Simulation summary

amorphous InGaO_x (In/Ga = 1/2), In atom (neighbours O at 2.10, 2.10, 2.14 and 2.16 Å; H at 1.86 Å; nearest metal In at 3.10 Å; 1.86 Å from the defect) at interstitial H (charge -1; as H on metal; nearest metals In at 1.9 Å, In at 2.0 Å, Ga at 3.2 Å, Ga at 3.2 Å and In at 3.5 Å) | LAK on r2SCAN geometries (remark: such values missed their lab check, which had only other elements; a learned potential made the glass; usually not the lowest form at this charge; includes a lasting rearrangement of the glass) | ¹¹⁵In quadrupolar coupling constant C_Q -214 MHz | quadrupolar asymmetry 0.60
amorphous InZnO_x (In/Zn = 5/1), In atom (bonded to 5 O; 3.81 Å from the defect) at an O vacancy (charge +2; the missing O was bonded to 3 In and 1 Zn; nearest metals In at 2.2 Å, In at 2.3 Å, Zn at 2.7 Å, In at 2.7 Å and In at 3.4 Å) | HSE06 on r2SCAN geometries (remark: such values missed their lab check, which had only other elements; a learned potential made the glass; the sign means little, as η is near 1) | ¹¹⁵In quadrupolar coupling constant C_Q 186 MHz
amorphous InGaZnO_x (In/Ga/Zn molar ratio 1/4/1), In atom (bonded to 6 O at 2.14 to 2.24 Å), defect-free, quenched sample 8 | HSE06 on r2SCAN geometries (remark: such values missed their lab check, which had only other elements; a learned potential made the glass) | ¹¹⁵In quadrupolar coupling constant C_Q -127 MHz
amorphous InGaZnO_x (In/Ga/Zn molar ratio 1/3/2), In atom (bonded to 6 O at 2.08 to 2.42 Å), defect-free, quenched sample 8 | r²SCAN (remark: such values missed their lab check, which had only other elements; a learned potential made the glass) | ¹¹⁵In quadrupolar coupling constant C_Q -109 MHz | quadrupolar asymmetry 0.81